Computed values

bare TiO2 rutile (110) surface, surface Ti atom (bonded to 5 O, and to N of the adsorbate; 0.9 Å below the adsorbate-free surface's top heavy atom) beside reacted Hf(NMe2)4 (split into C6H18HfN3 (on O and Ti) and C2H6N (on Ti)), θ = 0.87 nm⁻²
functional: HSE06 ΔSCF on r2SCAN+rVV10 geometries
remark: its lab check passed, but had no case like this; other products may be lower; less sure, as electrons probably drifted into a level that the hole pulls down; less sure for a transition metal in a compound
core-level Ti 2p3/2 binding-energy shift (relative to the substrate's own line): -0.50 eV

a-SiO2 with OH coverage of 4.1 nm⁻², C atom (in C3H7O2V; bonded to H, O and 2 C) of the adsorbed product of the step O-H* + O-VO(OiPr)2* → (O)2VO(OiPr)* + iPrOH (earlier: VO(OiPr)3 binds at O-H and loses OiPr as iPrOH), θ = 0.69 nm⁻²
functional: HSE06 ΔSCF on r2SCAN+rVV10 geometries
remark: its lab check passed, but had no case like this; one small patch, and a learned potential made the glass; the surface is metastable, as it has a lower form; the product may have lower forms
core-level C 1s binding energy (from the vacuum level of the adsorbate-free surface, calibrated to one measured line): 292.59 eV

hexagonal Zr (P63/mmc), Fe_Zr at the prismatic ⟨a⟩ edge dislocation, b = 1/3⟨11-20⟩, line direction [0001], slip plane (1-100), one defect per 10.2 Å of dislocation line
functional: RPBE on PBEsol geometries
remark: the same calculation in r2SCAN missed its lab check in other metals
binding energy to the dislocation (positive if they attract): 1.09 eV

tetragonal ordered AlSb0.5As0.5 (P-4m2), substitutional niobium impurity at the aluminum site, ordered alloy, under the most favorable growth conditions for the defect, Δμ_Nb = -0.81 eV and Δμ_Al = -0.37 eV relative to the elemental phases
functional: r2SCAN+rVV10 with HSE06 band edges
remark: not checked against measurements
formation energy with Fermi level at valence band top (charge +2): 2.07 eV
formation energy with Fermi level at valence band top (charge +1): 2.07 eV
formation energy with Fermi level at valence band top (charge 0): 2.50 eV
formation energy with Fermi level at valence band top (charge -1): 4.12 eV
formation energy with Fermi level in mid gap: 2.50 eV

the aqueous conversion of [Zr(C2H4NO2)(OH)2(H2O)3]⁺ (capped trigonal prismatic, singlet, ligand bound by 1 amine N and 1 carboxyl O) to [Zr(C2H5NO2)(OH)3(H2O)2]⁺ (octahedral, singlet, ligand bound by 1 carboxyl O, protonated at amine N), balanced by liquid water; ligand, in any protonation state: glycinate
functional: ωB97M-V/SMD//B3LYP-D4 with 12 explicit outer waters and a learned potential's vibrations
remark: not checked against measurements; unsure by about 10 kJ/mol
standard Gibbs energy change at 25 °C: 50.0 kJ/mol

gaseous Ru(allyl)I(CO), name: (allyl)(carbonyl)iodoruthenium
functional: G0W0@ωB97X-D3(BJ)//ωB97X-D3(BJ)
remark: not checked against measurements
binding energy of occupied level 19 (counted from the highest, with levels of like energy grouped): 26.2 eV
binding energy of occupied level 20 (counted from the highest, with levels of like energy grouped): 34.5 eV

H-covered Ge(111) with one adatom bound to each topmost Ge, etch step (*Ge)3GeH + Br2(g) → (*Ge)2GeHBr + *GeBr (Br2 breaking the Ge-Ge back bond), simulation cell of 1.25 nm²
functional: r2SCAN+rVV10
remark: not checked against measurements; a ligand bridges two atoms, which the equation doesn't show; other bonds change too
reaction energy (from the separated reactants to the product): -0.13 eV

amorphous InGaZnO_x (In/Ga/Zn molar ratio 2/1/3), O atom (bonded to 3 In and 1 Ga; 2.78 Å from the defect) at an O vacancy (charge 0; the missing O was bonded to 2 In, 1 Ga and 1 Zn; nearest metals In at 2.3 Å, In at 2.4 Å, Zn at 2.5 Å, Ga at 3.0 Å and Zn at 3.2 Å)
functional: HSE06 on r2SCAN geometries
remark: such values missed their lab check; a learned potential made the glass
quadrupole coupling C_Q of ¹⁷O: 3.84 MHz

gas-phase dissociative electron attachment e⁻ + Se(tBu)2 → Se(tBu) + tBu⁻
functional: B2GP-PLYP-D3(BJ)//ωB97X-D3(BJ)
remark: not checked against measurements
thermochemical threshold energy at 0 K: 2.49 eV

monoclinic ZrO2, pair made of a substitutional scandium impurity at the zirconium site and a substitutional tantalum impurity at the zirconium site, charge +1, spin 1/2, about C1 symmetry, nucleus: Ta with 7 O at 1.94 to 2.22 Å, part of the defect, 4.83 Å from the atom with the most spin
functional: r2SCAN on HSE06 geometries
net spin on the atom (in its Voronoi cell): 0.000 electrons

W self-diffusion along the coincidence interface of W(001) with TiN(001), 8:9 coincidence cell, rotation angle 45°, TiN strained by -0.2% and -0.2%
functional: PBEsol
remark: the same calculation in r2SCAN missed its lab check; an idealized interface; may depend on the cell's width; the path in the bulk is nearly flat, and its top is unsure
activation energy in the easiest direction minus the bulk's: -1.72 eV

[MoO(C2O4)(OH)(H2O)2] in water, octahedral, doublet, ligand bound by 2 carboxyl O; ligand, in any protonation state: oxalate
functional: ωB97M-V/SMD//B3LYP-D4 with 12 explicit outer waters
total intrinsic atomic orbital charge on the outer waters: 0.29 e

Ru(acac)2(CO)2 adsorbed on Ru(10-15) precovered with 5.9 NH per nm², 1.69 nm² cell, acac: acetylacetonate
functional: r2SCAN+rVV10//rev-vdW-DF2
remark: the same calculation in rev-vdW-DF2 missed its lab check on clean surfaces; an adsorbed state may be short-lived; the search may have missed a lower arrangement of the layer
change in adsorption energy from the clean surface (positive if weaker): 1.46 eV

near-interface P_In in an Al2O3/InP(001) stack with an In-terminated InP surface, 0.9 Å into the InP from interface 1, the upper cation-terminated (001) face of InP against Al2O3, at a site bonded to 2 O + 2 P, Fermi level at the VBM of InP, against black P and tetragonal In
functional: r2SCAN
remark: one site in one model; a charge may be bound only by the small cell; not checked against measurements
formation energy (charge +1): 0.30 eV

bare Pt(111), Ga atom (in CH3Ga; bonded to C, and to 3 Pt of the surface) of reacted GaMe3 (split into CH3Ga (on Pt) and 2 × CH3 (on Pt)), coverage 0.94 per nm²
functional: r2SCAN ΔSCF on r2SCAN+rVV10 geometries
remark: its lab check passed, but had no case like this; its calibration, in a metal, may not carry over; other products may be lower
core-level Ga 2p3/2 binding energy (from the Fermi level, calibrated to one measured line): 1116.26 eV

beta-Si3N4 (0001) (clean surface), C atom (bonded to 2 H, C and Al, and to Si of the surface) of intact adsorbed AlEt3, θ = 0.67 nm⁻²
functional: PBEsol ΔSCF on r2SCAN+rVV10 geometries
remark: its lab check passed, but had no case like this; the surface is metastable, as it has a lower form; at best metastable, as a reacted form is lower
core-level C 1s binding energy (from the vacuum level of the adsorbate-free surface, calibrated to one measured line): 290.55 eV

CH3CH2CH3(ads) → CH3CH2CH2(ads) + H(ads) on Ti5Si3(0001) with mixed Si/Ti termination
functional: optB88-vdW//rev-vdW-DF2
remark: the same calculation in rev-vdW-DF2 missed its lab check; the program warned about an electronic state
activation barrier from the adsorbed reactant: 0.41 eV
energy of the transition state relative to the gas-phase reactant: -0.10 eV

In-Zn-O in the amorphous phase (In:Zn at. ratio 1:5), Zn atom (neighbours O at 1.97, 1.98 and 2.00 Å; nearest metal Zn at 2.81 Å; 1.9 Å from the defect) at an O vacancy with one H 2.0 Å away (charge 0; as H on metal; the missing O was bonded to 4 Zn; the metals nearest to the vacant site are Zn at 1.9 Å, Zn at 1.9 Å, Zn at 2.3 Å, Zn at 2.4 Å and Zn at 3.4 Å)
functional: LAK on r2SCAN geometries
remark: not checked against measurements; a learned potential made the glass; it may ionize in a larger cell; the isotropic part lacks core polarization; this form is never the stable one in HSE06
isotropic ⁶⁷Zn hyperfine coupling: 202 MHz
principal ⁶⁷Zn hyperfine value (smallest in size): 193 MHz
principal ⁶⁷Zn hyperfine value (middle in size): 194 MHz
principal ⁶⁷Zn hyperfine value (largest in size): 219 MHz

rhombohedral LaAlO3 (R-3c), substitutional calcium impurity at the aluminum site
functional: HSE06
remark: a charge may not be stable; not checked against measurements
emission width at 300 K (electron capture at charge 0): 0.78 eV

monoclinic Ga2O3, pair made of a substitutional fluorine impurity at the oxygen site and a substitutional lithium impurity at the gallium site, charge +1, spin 1, on the Ga site with 4 O at a mean 1.84 Å and the O site with 3 Ga at a mean 1.91 Å, about Cs symmetry, nucleus: Ga with 4 O at 1.82 to 1.89 Å, 1.89 Å from the atom with the most spin, mean of 2 alike
functional: PBEsol on HSE06 geometries
remark: the isotropic part lacks core polarization
isotropic ⁶⁹Ga hyperfine coupling a: -35.7 MHz
axial ⁶⁹Ga hyperfine coupling b (A∥ = a + 2b): 0.71 MHz

baddeleyite-type HfO2, pair made of a substitutional titanium impurity at the hafnium site and hydrogen in an interstitial position, net magnetization 1 μB (q = -2), 2 μB (q = -3)
functional: DD-r2SCAN
remark: the pair isn't bound at some charges; the host also self-traps holes; such values missed their lab check
emission width at 0 K (hole capture at charge -3): 0.57 eV

OH-terminated a-Al2O3, reconstructed, with 0.9 Br/nm² substituted for OH, recoil ejection of Br from the surface, one trajectory with 6.992 eV imparted along the outward normal to Br lying 0.55 Å below the uppermost atom and held to the surface by 1 Br-Al bond, 1.11 nm² surface cell at 0 K
functional: r2SCAN molecular dynamics
remark: the fragment may still share charge with the slab where its flight was stopped; a learned potential made the glass
force pulling the Br back (at 113.8 fs): 0.60 eV/Å
force pulling the Br back (at 134.8 fs): 0.44 eV/Å

amorphous In-Zn oxide (In:Zn = 1:2), O atom (bonded to 1 In and 3 Zn at 1.92 to 2.10 Å), defect-free, quenched sample 5
functional: r2SCAN with semicore states
remark: such values missed their lab check; a learned potential made the glass
quadrupole coupling C_Q of ¹⁷O: -2.65 MHz

In-Ga-O in the amorphous phase (In:Ga at. ratio 1:2), O atom (bonded to 1 In and 2 Ga; 3.94 Å from the defect) at an O vacancy (charge +2; the missing O was bonded to 2 In and 2 Ga; nearest metals Ga at 2.3 Å, In at 2.4 Å, Ga at 2.4 Å, In at 2.4 Å and Ga at 3.3 Å)
functional: HSE06 on r2SCAN geometries
remark: such values missed their lab check; a learned potential made the glass
quadrupole coupling C_Q of ¹⁷O: 6.37 MHz

Zn on B's site beside an adatom of H in free-standing monolayer h-BN
functional: HSE06
remark: such sites, shapes and spins missed their lab check
distance from the H atom to its nearest neighbour, Zn (charge -2): 1.60 Å
Bader charge of the H atom (charge -2): -0.53 e

bilayer of WSiGeN4 (N-Si-N-W-N-Ge-N from the bottom) in AbBcBbA BcCaCcB stacking, stacking listed bottom to top, anions in uppercase
functional: rev-vdW-DF2
remark: not checked against measurements
valence band maximum relative to the vacuum above: -5.714 eV
conduction band minimum relative to the vacuum above: -4.448 eV

amorphous In-Ga oxide (In:Ga = 1:5), O atom (bonded to 3 Ga; 3.02 Å from the defect) at an O vacancy (charge 0; the missing O was bonded to 3 Ga; nearest metals Ga at 1.5 Å, Ga at 1.6 Å, Ga at 2.1 Å, Ga at 3.3 Å and Ga at 3.4 Å)
functional: HSE06 on r2SCAN geometries
remark: such values missed their lab check; a learned potential made the glass
quadrupole coupling C_Q of ¹⁷O: 6.79 MHz

near-interface N_Si in SiO2/4H-SiC (polar faces), in 4H-SiC, 0.6 Å from C-face SiO2/4H-SiC(000-1) interface 2, site coordinated by 4 C
functional: r2SCAN
remark: one site in one model; one charge is only metastable; includes a wider rearrangement of the stack; its depth differs with its charge; the same calculation in HSE06 missed its lab check
transition level above valence band of 4H-SiC (+3/+2): -1.77 eV
transition level above valence band of 4H-SiC (+2/+1): -1.15 eV

GaN, pair made of a substitutional fluorine impurity at the nitrogen site and a substitutional manganese impurity at the gallium site, charge +1, spin 5/2, about Cs symmetry, nucleus: F with 3 Ga at 2.14 to 2.22 Å and 1 Mn at 2.29 Å, part of the defect, 2.29 Å from the atom with the most spin
functional: r2SCAN on HSE06 geometries
remark: in a test radical the isotropic part was over 25% off the all-electron value
isotropic ¹⁹F hyperfine coupling a: 69.6 MHz
axial ¹⁹F hyperfine coupling b (A∥ = a + 2b): 9.19 MHz

amorphous InGaZnO_x (In/Ga/Zn molar ratio 1/4/1), In atom (bonded to 4 O at 2.00 to 2.09 Å), sample 6, generated by quenching, no defect introduced
functional: LAK on r2SCAN geometries
remark: such values missed their lab check, which had only other elements; a learned potential made the glass
quadrupole coupling C_Q of ¹¹⁵In: 184 MHz

hexagonal Ti2AlC (P63/mmc), gold interstitial migration
functional: r2SCAN
remark: not checked against measurements
migration barrier (within the (001) plane): 0.31 eV
upper bound on the migration barrier (in all three dimensions): 8.89 eV
solution energy at the highest saddle (against bulk Au): 0.42 eV

an extra Mo atom in amorphous ZrSiO4, charge +4, Fermi level at mid-gap, mean over cells' lowest sites
functional: PBEsol on r2SCAN geometries
remark: not checked against measurements; a learned potential made the glass
solution energy (against bulk Mo): 1.75 eV
solution energy (against a free Mo atom): -5.37 eV